DFT results

Task: estimate the r2SCAN result for the neutral lanthanum self-interstitial in AuNiLa₂Mg₄ (Amm2) (32-atom supercell).
Answer: maximum host-atom displacement 1.397 angstrom

Q: What does r2SCAN give for the neutral oxygen self-interstitial in BiFeO₄ (Cmmm) (24-atom supercell)?
A: The maximum host-atom displacement is 0.721 angstrom.

Task: estimate the r2SCAN result for a neutral Al vacancy (4-fold site) in Ga5Al2N5P2 (P1) (28-atom cell).
Answer: maximum host-atom displacement 0.506 angstrom

Task: estimate the r2SCAN result for a neutral Sb interstitial in Co2Sb3 (R-3c) (30-atom cell).
Answer: maximum host-atom displacement 0.334 angstrom

Q: What does r2SCAN give for a neutral Al vacancy (site 5 of 5) in Ni2Al9 (P21/c) (44-atom cell)?
A: The maximum host-atom displacement is 0.186 angstrom.

Q: What does r2SCAN give for neutral antimony on the silver site in Ag₂K₃RbSb₂ (Pm) (32-atom supercell)?
A: The maximum host-atom displacement is 0.414 angstrom.

Q: What does HSE06 give for the neutral oxygen self-interstitial in BiScBa₂O₆ (Fm-3m) (30-atom supercell)?
A: The maximum host-atom displacement is 0.888 angstrom.

Q: What does r2SCAN give for the neutral niobium self-interstitial in Nb₂Sr₃O₇ (I4/mmm) (24-atom supercell)?
A: The maximum host-atom displacement is 0.303 angstrom.